Simulation summary

At the B3LYP level, cubic thallium(I) iodide shows a calculated Eg (direct) of 3.32 eV. When TlI (Cmcm) is measured, the band gap is 2.8 eV. According to r2SCAN0, ZnTe [F-43m] (on the r2SCAN+rVV10 structure) has a calculated Eg (direct) of 3.29 eV. Experiment gives it a band gap of 2.26 eV (cubic, 300 K). At the HSEsol level, K2WO4 [C2/m] shows a calculated Eg (direct) of 6.36 eV. According to r2SCANh, Cs3Bi2I6Cl3 [P-3m1, #164] (on the r2SCAN+rVV10 structure) has a calculated Eg (direct) of 2.79 eV. In the lab, it shows a band gap of 2.07 eV. According to HSEsol, caesium carbonate [P21/c, #14] has a calculated Eg (direct) of 5.10 eV. According to HISS, tetragonal CsAuBr3 perovskite [I4/mmm] (on the r2SCAN+rVV10 structure) has a calculated Eg (direct) of 0.97 eV. When it is measured, the optical gap is 1.6 eV (distorted perovskite, optical reflectivity). At the DD-r2SCANH with spin-orbit coupling level, mercury(II) chloride [Pnma, #62] (on the r2SCAN+rVV10 structure) shows a calculated Eg (direct) of 5.29 eV. Experimentally, HgCl2 (Pnma) has a band gap of 4.4 eV. At the r2SCAN+D3 level, zinc tungstate [P2/c, #13] shows a calculated Eg (direct) of 3.34 eV.